According to r2SCAN+SOC, Y2HfN3 [I4/mmm] has a formation energy of -1.93 eV/atom. At the optB88-vdW level, InSnAu4Sb2Bi4 [Pm] (remark: doubtful: it includes the strain energy of another functional's geometry) shows a formation energy of -0.01 eV/atom. According to BEEF-vdW, Hf2ZrSnS8 [C2/m] (remark: doubtful: it includes the strain energy of another functional's geometry) has a formation energy of -1.30 eV/atom. At the r²SCAN level, Ba2SrS3 [P-3m1] shows a formation energy of -2.45 eV/atom. At the r2SCAN+D3(BJ) level, Ti3Zn3N [Fd-3m] shows a formation energy of -0.84 eV/atom. According to HSE, CoPt2 [I4_1/amd] (remark: doubtful: it includes the strain energy of another functional's geometry) has a formation energy of -0.43 eV/atom. At the MACE-MPA-0 (machine-learned potential) level, GeSi2N4 [P2_1/m] shows a formation energy of -0.81 eV/atom. At the r²SCAN level, ZrAgAl [I4mm] shows a formation energy of -0.29 eV/atom.